Computed values

[GGA-PBEsol] Mn2CoSb (F-43m): average DOS within approximately ±0.4 eV of the Fermi level = 0.802 states/eV per atom, spin polarisation of the electronic states near the Fermi level = 73.45 %, maximum local spin moment = 2.949 μ_B
[vdW-DF-cx] NbV3Rh4In2 (Amm2) (remark: doubtful: the average over energy may be far from the value at the Fermi level itself, and can even change the other way): average DOS within approximately ±0.4 eV of the Fermi level = 0.835 states/eV per atom
[r²SCAN] TiTa2Ru6Al3 (P-3m1), neutral Ru vacancy (next to 4 Al and 4 Ta), 36-atom cell: average DOS within approximately ±0.4 eV of the Fermi level = 0.451 states/eV per atom
[optPBE-vdW] NiCuIn3 (No. 156), Cu_Ni^{0} center, supercell size: 30 atoms: average DOS within approximately ±0.4 eV of the Fermi level = 0.296 states/eV per atom
[HSE] K2TiRuO6 (No. 225), V_O^{0} center, supercell size: 40 atoms: average DOS within approximately ±0.4 eV of the Fermi level = 0.319 states/eV per atom
[HISS] BaZnIn3 (No. 107): average DOS within approximately ±0.4 eV of the Fermi level = 0.279 states/eV per atom
[GGA-PBEsol] Mo2AlC (No. 160), Nb_Mo center (site 2 of 2), sublattice concentration 1/14: average DOS within approximately ±0.4 eV of the Fermi level = 0.564 states/eV per atom
[HSEsol] HgP2 (P-3m1), neutral P-on-Hg antisite, 27-atom cell: average DOS within approximately ±0.4 eV of the Fermi level = 0.129 states/eV per atom
[SCAN+rVV10] ZnInGa3 (No. 1), Cd_Zn center, sublattice concentration 1/5: average DOS within approximately ±0.4 eV of the Fermi level = 0.334 states/eV per atom
[r2SCAN+SOC] SrLaPd2As2 (No. 44): average DOS within approximately ±0.4 eV of the Fermi level = 0.326 states/eV per atom
[r²SCAN] Zr4AuIn3 (No. 123), Na_Zr center (next to 8 In and 4 Zr), sublattice concentration 1/16: average DOS within approximately ±0.4 eV of the Fermi level = 0.621 states/eV per atom
[HSE] PbO2 (Pnma) (remark: doubtful: the average over energy may be far from the value at the Fermi level itself, and can even change the other way): average DOS within approximately ±0.4 eV of the Fermi level = 0.164 states/eV per atom
[GGA-PBEsol] face-centered cubic iridium, Co_Ir center, sublattice concentration 1/27: average DOS within approximately ±0.4 eV of the Fermi level = 0.951 states/eV per atom, spin polarisation of the electronic states near the Fermi level = 1.97 %
[M11-L] C16 Al2Cu: average DOS within approximately ±0.4 eV of the Fermi level = 0.318 states/eV per atom
[HSEsol] Y3Si (No. 62), V_Y^{0} center (3-fold site), supercell size: 32 atoms: average DOS within approximately ±0.4 eV of the Fermi level = 0.847 states/eV per atom
[HSE] AgCu8Se6 (No. 148), V_Cu^{0} center (7-fold site), supercell size: 30 atoms: average DOS within approximately ±0.4 eV of the Fermi level = 0.460 states/eV per atom
[GGA-PBEsol] HfV (No. 221): average DOS within approximately ±0.4 eV of the Fermi level = 1.619 states/eV per atom, spin polarisation of the electronic states near the Fermi level = -11.60 %, Voigt–Reuss–Hill shear modulus = 26.40 GPa, VRH Young's modulus = 73.16 GPa, maximum local spin moment = 1.393 μ_B, ΔE_mix vs. Im-3m V and Im-3m Hf = 118.1 meV atom⁻¹
[optB88-vdW] Ru3NiAl4 (No. 47), Co_Ni center, dopant: Co, 16.7%: average DOS within approximately ±0.4 eV of the Fermi level = 0.571 states/eV per atom
[r²SCAN] AgAl7 (No. 166), V_Al^{0} center (site 2 of 4), supercell size: 32 atoms: average DOS within approximately ±0.4 eV of the Fermi level = 0.356 states/eV per atom
[DFT-LDA] AlB2-type scandium diboride (No. 191), K_Sc center, sublattice concentration 1/8: average DOS within approximately ±0.4 eV of the Fermi level = 0.319 states/eV per atom
[GAM] ordered TaVSi2As0.5P1.5 (No. 107): average DOS within approximately ±0.4 eV of the Fermi level = 0.256 states/eV per atom, TaVSi2As2–TaVSi2P2 mixing energy (P4mm endmembers as reference) = 34.97 meV atom⁻¹
[BEEF-vdW] Pd5CuAs (No. 123), Si_As center, sublattice concentration 1/4: average DOS within approximately ±0.4 eV of the Fermi level = 0.589 states/eV per atom
[r²SCAN] L12 Ni3Fe, Ti_Fe center, dopant: Ti, 11.1%: average DOS within approximately ±0.4 eV of the Fermi level = 0.615 states/eV per atom, spin polarisation of the electronic states near the Fermi level = -52.81 %, net spin magnetization integrated over the cell = 42.04 μ_B, maximum local spin moment = 3.178 μ_B
[r2SCAN+D3(BJ)] HfTaSe (No. 129): average DOS within approximately ±0.4 eV of the Fermi level = 0.553 states/eV per atom
[r2SCAN+rVV10] YC2 (C2/m), neutral C vacancy (next to 2 C), 24-atom cell: average DOS within approximately ±0.4 eV of the Fermi level = 0.144 states/eV per atom
[r²SCAN] ytterbium pyrosilicate (No. 12), N_O center (site 1 of 3), dopant: N, 14.3% (remark: doubtful): average DOS within approximately ±0.4 eV of the Fermi level = 2.324 states/eV per atom
[mBEEF] Y2Ir3GaSi4 (No. 115): average DOS within approximately ±0.4 eV of the Fermi level = 0.455 states/eV per atom
[r²SCAN] GaAlNAs (No. 17), V_As^{0} center, supercell size: 32 atoms: average DOS within approximately ±0.4 eV of the Fermi level = 0.134 states/eV per atom
[HSE] V11Fe (No. 12): average DOS within approximately ±0.4 eV of the Fermi level = 1.038 states/eV per atom
[r²SCAN] Sc3AuO (I4/mcm): average DOS within approximately ±0.4 eV of the Fermi level = 0.372 states/eV per atom
[GGA-PBEsol] BaZnSn2 (No. 15) (remark: doubtful): average DOS within approximately ±0.4 eV of the Fermi level = 0.291 states/eV per atom
[rev-vdW-DF2] BaPtIrGe2 (I-4m2), neutral Pt-on-Ir antisite, 25-atom cell: average DOS within approximately ±0.4 eV of the Fermi level = 0.482 states/eV per atom